* ZnMn3O7·3H2O (R-3, no. 148): r2SCAN+U+rVV10 and HSE06 optical permittivity ε_opt 4.64, lattice contribution to the static dielectric constant 7.10, refractive index n 2.15, optical anisotropy Δn 0.557, reflectance in the transparent region below the gap 0.134, optical polarizability 21.8 Å³ per formula unit